Calculated properties

At the PBEsol ΔSCF on r2SCAN+rVV10 geometries level, a surface Ru atom (bonded to 9 Ru, and to 2 C of the adsorbate; 0.1 Å above the adsorbate-free surface's top heavy atom) beside intact adsorbed hexafluorobutadiene on bare Ru(0001) surface (adsorbed at an areal density of 0.99/nm²) (remark: its lab check passed, but had no case like this) shows a Ru 3d5/2 binding energy (referenced to the Fermi level, calibrated to one measured line) of 279.78 eV and a Ru 3d5/2 binding energy shift relative to the substrate peak of -0.21 eV. At the RPBE ΔSCF on r2SCAN+rVV10 geometries level, a Ru atom (in C12H13Ru; bonded to 7 C, and to 2 Al and Ru of the surface) of reacted (benzene)(1,3-cyclohexadiene)ruthenium (split into C12H13Ru (on Al and Ru) and H (on Ru)) on clean (110)-oriented RuAl surface (adsorbed at an areal density of 1.00/nm²) (remark: its lab check passed, but had no case like this; its calibration, in a metal, may not carry over; other products may be lower; less sure for a transition metal in a compound) shows a Ru 3d5/2 binding energy (referenced to the Fermi level, calibrated to one measured line) of 279.84 eV.